First-principles data

Q: What does B2GP-PLYP-D3(BJ)//ωB97X-D3(BJ) give for the gas-phase electron-impact dissociative ionization SbBr2(NH2) + e⁻ → NH2⁺ + SbBr2 + 2e⁻ (remark: not checked against measurements)?
A: The thermochemical threshold Eth(0 K) is 13.84 eV.